formula & system & theory & remark & charge state with the lowest formation energy at every Fermi level in the In$_{0.5}$Ga$_{0.5}$As gap [e] \\
\hline
near-interface V_O plus S for Al$_{2}$O$_{3}$ on As-terminated In$_{0.5}$Ga$_{0.5}$As(001) & 1.0 Å deep in a-Al$_{2}$O$_{3}$ from interface 1 (top As-terminated (001) surface of In$_{0.5}$Ga$_{0.5}$As) & DFT (r2SCAN) & one site in one model; shallow levels aren't counted & 0.00 \\